F-terminated amorphous HfO$_2$ (6.7 F nm⁻²), reaction [C4H9S]* + Ru(tmm)(CO)3 → [C4H9S]Ru(tmm)(CO)2* + CO (Ru(tmm)(CO)3 = tricarbonyl(trimethylenemethane)ruthenium) at a full inhibitor layer of butanethiol (bound by BuSH + F* → C4H9S* + HF; 4.2 per nm²), less one molecule per cell,, 1.19 nm² periodic slab, gas held at 10 Pa
functional: transition-state theory on ωB97M-V//r²SCAN+rVV10
remark: not checked against measurements; an unconfirmed saddle; one patch of a glass that a learned potential made; the slab has a lower form; with estimated vibrations
log10 of the rate constant from the adsorbed state in s⁻¹ at 250 °C: -5.4

NH-terminated TiN(111) (a full NH monolayer on the sites of the next N layer), reaction N-H* + Hf(OtBu)4 → N-Hf(OtBu)3* + tBuOH (Hf(OtBu)4 = tetrakis(tert-butoxo)hafnium), 1.47 nm² supercell
functional: r²SCAN+rVV10
remark: not checked against measurements; the gaseous product is hardly bound there
energy of the adsorbed products relative to the separated reactants: -0.68 eV